{"compound": "SiO2/4H-SiC(11-20)", "system": "O vacancy (charge +2; 1.7 Å into the amorphous SiO2 from the interface; nearest its centre are H at 0.9 Å, Si at 1.7 Å and O at 2.3 Å) in a stack", "method": "PBEsol on HSE06 geometries", "remark": "atoms' shifts narrowly missed their lab check; one small model of the interface; a bond of the stack has broken", "initial-state ΔBE(O 1s) due to the defect (single atom, higher ΔBE of 2 site types 3.3 Å from defect center) [eV]": 0.99, "initial-state Si 2p binding energy shift due to the defect, for a single atom 3.5 Å from the defect centre [eV]": 0.53, "defect-induced O 1s BE shift without final-state effects (one atom 3.5 Å from the defect center, lower signed value of the 2 site types there) [eV]": 0.54, "initial-state ΔBE(O 1s) due to the defect (single atom, higher ΔBE of 2 site types 3.5 Å from defect center) [eV]": 0.85}
{"compound": "a-Al2O3 on a-InGa3Zn2O8", "system": "W on Ga's site with added H (charge +4; 2.5 Å into the amorphous InGa3Zn2O8 from the interface; nearest its centre are O at 1.2 Å, H at 1.4 Å and W at 1.4 Å) in a stack", "method": "PBEsol on HSE06 geometries", "remark": "atoms' shifts narrowly missed their lab check; one small model of the interface; includes a wider rearrangement of the stack; an unsure alignment; a lower structure may be missing", "initial-state ΔBE(O 1s) due to the defect (single atom, higher ΔBE of 2 site types 2.9 Å from defect center) [eV]": 0.94, "initial-state O 1s binding energy shift due to the defect, for a single atom 3.0 Å from the defect centre [eV]": 0.76, "initial-state Zn 2p binding energy shift due to the defect, for a single atom 3.3 Å from the defect centre [eV]": 1.06, "initial-state O 1s binding energy shift due to the defect, for a single atom 3.4 Å from the defect centre [eV]": 0.90, "initial-state Ga 2p binding energy shift due to the defect, for a single atom 3.5 Å from the defect centre [eV]": 0.64, "defect-induced Zn 2p BE shift without final-state effects (one atom 3.7 Å from the defect center, lower signed value of the 2 site types there) [eV]": 0.63}
{"compound": "monoclinic HfO2(001) sandwiched between TaN(001) electrodes", "system": "Al on Hf's site (3.2 Å into the monoclinic HfO2(001) from the electrode's outer plane; nearest its centre are Al at 0.0 Å, O at 1.8 Å and O at 1.8 Å) in a stack", "method": "PBEsol on r2SCAN geometries", "remark": "atoms' shifts narrowly missed their lab check; one small model of the interface; the stack has a lower, rebuilt form; includes a wider rearrangement of the stack; atoms move off their sites", "initial-state O 1s binding energy shift due to the defect, for a single atom 3.2 Å from the defect centre [eV]": 0.09, "initial-state O 1s binding energy shift due to the defect, for a single atom 3.3 Å from the defect centre [eV]": -0.20, "initial-state Hf 4f binding energy shift due to the defect, for a single atom 3.4 Å from the defect centre [eV]": -0.02, "initial-state N 1s binding energy shift due to the defect, for a single atom 3.5 Å from the defect centre [eV]": -0.41, "initial-state Ta 4f binding energy shift due to the defect, for a single atom 3.5 Å from the defect centre [eV]": 0.02, "initial-state Hf 4f binding energy shift due to the defect, for a single atom 3.5 Å from the defect centre [eV]": -0.11}
{"compound": "amorphous Al2O3 on amorphous InGaZn4O7", "system": "O vacancy with added F (charge +1; 2.1 Å into the amorphous Al2O3 from the interface; nearest its centre are F at 0.0 Å, Al at 1.8 Å and Al at 2.3 Å) in a stack", "method": "PBEsol on HSE06 geometries", "remark": "atoms' shifts narrowly missed their lab check; one small model of the interface", "initial-state ΔBE(O 1s) due to the defect (single atom, higher ΔBE of 2 site types 2.6 Å from defect center) [eV]": 0.40, "initial-state contribution to the defect-induced O 1s binding-energy shift ΔEB, averaged over 2 atoms at a distance of 2.7 Å from the defect center [eV]": 0.46, "defect-induced initial-state O 1s binding-energy shift averaged over 2 atoms 2.8 Å from the defect center (lower-valued of 2 site types at that distance) [eV]": 0.25, "initial-state ΔBE(O 1s) due to the defect (single atom, higher ΔBE of 2 site types 2.8 Å from defect center) [eV]": 0.34, "initial-state Al 2p binding energy shift due to the defect, for a single atom 2.9 Å from the defect centre [eV]": 0.27, "initial-state Al 2p binding energy shift due to the defect, for a single atom 3.0 Å from the defect centre [eV]": 0.20}
{"compound": "monoclinic HfO2(001) on amorphous SiO2", "system": "O vacancy (charge 0; 2.0 Å into the amorphous SiO2 from the interface; nearest its centre are Si at 1.4 Å, Si at 1.6 Å and O at 2.3 Å) in a stack", "method": "PBEsol on HSE06 geometries", "remark": "atoms' shifts narrowly missed their lab check; one small model of the interface", "initial-state ΔBE(O 1s) due to the defect (single atom, higher ΔBE of 2 site types 2.6 Å from defect center) [eV]": 0.14, "defect-induced O 1s BE shift without final-state effects (one atom 2.8 Å from the defect center, lower signed value of the 2 site types there) [eV]": -0.20, "initial-state ΔBE(O 1s) due to the defect (single atom, higher ΔBE of 2 site types 2.8 Å from defect center) [eV]": -0.10, "initial-state Hf 4f binding energy shift due to the defect, for a single atom 3.2 Å from the defect centre [eV]": -0.05, "initial-state O 1s binding energy shift due to the defect, for a single atom 3.3 Å from the defect centre [eV]": 0.08, "initial-state O 1s binding energy shift due to the defect, for a single atom 3.4 Å from the defect centre [eV]": 0.04}
{"compound": "a-HfO2 on a-InGa3Zn2O8", "system": "O vacancy with added H (charge +3; 4.2 Å into the amorphous InGa3Zn2O8 from the interface; nearest its centre are H at 0.0 Å, O at 1.0 Å and Ga at 2.4 Å) in a stack", "method": "PBEsol on HSE06 geometries", "remark": "atoms' shifts narrowly missed their lab check; one small model of the interface; includes a wider rearrangement of the stack; atoms move off their sites; the passivant doesn't stay bonded at the defect", "initial-state ΔBE(O 1s) due to the defect (single atom, higher ΔBE of 2 site types 3.1 Å from defect center) [eV]": 0.40, "initial-state O 1s binding energy shift due to the defect, for a single atom 3.2 Å from the defect centre [eV]": 0.47, "initial-state Ga 2p binding energy shift due to the defect, for a single atom 3.3 Å from the defect centre [eV]": 0.62, "initial-state O 1s binding energy shift due to the defect, for a single atom 3.3 Å from the defect centre [eV]": 0.44}
{"compound": "HfO2/Ge(001) stack", "system": "Ge dangling bond (backed by three Ge) with added F (charge 0; at the interface; nearest its centre are F at 0.9 Å, Ge at 0.9 Å and Ge at 2.7 Å) in a stack", "method": "PBEsol on HSE06 geometries", "remark": "atoms' shifts narrowly missed their lab check; one small model of the interface", "initial-state O 1s binding energy shift due to the defect, for a single atom 4.0 Å from the defect centre [eV]": 0.10, "initial-state O 1s binding energy shift due to the defect, for a single atom 4.1 Å from the defect centre [eV]": -0.05, "initial-state Ge 2p binding energy shift due to the defect, for a single atom 4.3 Å from the defect centre [eV]": 0.06, "initial-state Hf 4f binding energy shift due to the defect, for a single atom 4.3 Å from the defect centre [eV]": -0.01, "initial-state contribution to the defect-induced Ge 2p binding-energy shift ΔEB, averaged over 2 atoms at a distance of 4.5 Å from the defect center [eV]": 0.07}
{"compound": "a-Al2O3 on a-InGaZnO4", "system": "interstitial O (charge 0; 5.3 Å into the amorphous InGaZnO4 from the interface; nearest its centre are O at 0.0 Å, O at 1.4 Å and Ga at 1.9 Å) in a stack", "method": "PBEsol on HSE06 geometries", "remark": "atoms' shifts narrowly missed their lab check; one small model of the interface; includes a wider rearrangement of the stack", "initial-state O 1s binding energy shift due to the defect, for a single atom 1.4 Å from the defect centre [eV]": 1.14, "initial-state Ga 2p binding energy shift due to the defect, for a single atom 1.9 Å from the defect centre [eV]": 0.12, "initial-state In 3d binding energy shift due to the defect, for a single atom 2.3 Å from the defect centre [eV]": -0.03, "initial-state O 1s binding energy shift due to the defect, for a single atom 2.6 Å from the defect centre [eV]": -0.13, "initial-state O 1s binding energy shift due to the defect, for a single atom 2.7 Å from the defect centre [eV]": 0.00, "initial-state O 1s binding energy shift due to the defect, for a single atom 2.8 Å from the defect centre [eV]": 0.19}